We ran optB88-vdW on the La-Cd compound LaCd₂ (Fd3̄m, No. 227) and found that its density of states within about 0.2 eV of the Fermi energy is 0.672 states/eV per atom. When the Mn-Fe compound Mn₅Fe (P6̄2m, No. 189) (+1.12% [112̄0]/[11̄00] shear strain) is calculated with MEAM (force field), the elastic strain energy is 0.188 meV atom⁻¹ and the tangential stress is 0.440 GPa. When the V-Mo compound V₇Mo (I4/mmm, No. 139) is calculated with PET-OMat-S (machine-learned potential), the formation energy per atom is -0.03 eV/atom. When β-cristobalite-type GeO₂ (I4̄2d, No. 122) (under uniaxial strain of +2.4% in the [001] direction, other dimensions fixed) is calculated with HSE06, the average nearest-neighbor distance ⟨d_NN⟩ is 1.739 Å, the shortest bond length from O to its first coordination sphere is 1.739 Å and the d_max from O to its first coordination shell is 1.739 Å. When the Y-Pt-Cu compound Y₂PtCu (Amm2, No. 38) (constrained to the La₂PtCu lattice) is calculated with HISS, the density of states within about 0.2 eV of the Fermi energy is 0.565 states/eV per atom and the Fermi velocity averaged over the Fermi surface is 4.230 10⁵ m/s. We ran HSE06 on the Cu-Sn compound Cu₅Sn (R32, No. 155) and found that its formation energy per atom is -0.01 eV/atom. When Sr4BiMoH4 (Cmmm) is calculated with r2SCAN, the average volume per atom is 23.4 Å^3/atom. When MoAl5 (P-62m) is calculated with PBEsol, the basal-plane resistivity scaling figure of merit (ρ_0λ) is 16.21 10⁻¹⁶ Ω m², the product of resistivity and electron mean free path along the c direction is 9.145 10⁻¹⁶ Ω m², the VRH Poisson's ratio is 0.311, the speed of sound (longitudinal, polycrystalline) is 6.747 km/s, the transverse sound velocity v_t of the polycrystalline aggregate is 3.535 km/s and the θ_D from the mean sound velocity is 474.1 K.